Computed values

We ran r²SCAN+rVV10 on Ba2RhCu (P63/mmc) and found that its R(450 nm) is 47 %, its R(550 nm) is 45 %, its R(633 nm) is 40 % and its R(650 nm) is 40 %. When MgPd15Bi4 (P4/mmm) is calculated with r²SCAN, the R(450 nm) is 65 %, the R(550 nm) is 66 %, the R(633 nm) is 66 % and the R(650 nm) is 66 %. When HfTa2Ga2 (P4/mbm) is calculated with r²SCAN, the R(450 nm) is 44 %, the R(550 nm) is 43 %, the R(633 nm) is 46 % and the R(650 nm) is 46 %. When YIrZn (Pnma) is calculated with r²SCAN, the R(450 nm) is 56 %, the R(550 nm) is 57 %, the R(633 nm) is 57 % and the R(650 nm) is 56 %. We ran r²SCAN on Ca2Mg6Zn (C2/m) and found that its R(450 nm) is 73 %, its R(550 nm) is 75 %, its R(633 nm) is 80 % and its R(650 nm) is 80 %. We ran r²SCAN on AuHf4N3 (P63/mmc) and found that its R(450 nm) is 58 %, its R(550 nm) is 62 %, its R(633 nm) is 68 % and its R(650 nm) is 68 %. We ran r²SCAN on Mg4Rh3Zn (I4/mmm) and found that its R(450 nm) is 51 %, its R(550 nm) is 63 %, its R(633 nm) is 69 % and its R(650 nm) is 69 %. When Ca2PdAl6 (P-3m1) is calculated with r²SCAN, the R(450 nm) is 61 %, the R(550 nm) is 58 %, the R(633 nm) is 61 % and the R(650 nm) is 62 %. When MnCo3 (Immm) is calculated with r²SCAN, the R(450 nm) is 55 %, the R(550 nm) is 58 %, the R(633 nm) is 55 % and the R(650 nm) is 55 %. We ran r²SCAN on ScIrGa (P-62m) and found that its R(450 nm) is 54 %, its R(550 nm) is 41 %, its R(633 nm) is 48 % and its R(650 nm) is 53 %. We ran r²SCAN on BaAg9Zn3 (C2/m) and found that its R(450 nm) is 73 %, its R(550 nm) is 78 %, its R(633 nm) is 80 % and its R(650 nm) is 80 %. When MgNiAl5 (P4/mmm) is calculated with r²SCAN, the R(450 nm) is 68 %, the R(550 nm) is 74 %, the R(633 nm) is 72 % and the R(650 nm) is 71 %.